DFT results

RPBE//rev-vdW-DF2 predicts that the reaction WO(C2H5)Cl3* → WOCl3* + C2H5* on W(110) (remark: this method puts whole depositions too far uphill) has a reaction energy (each species adsorbed separately) of -1.28 eV.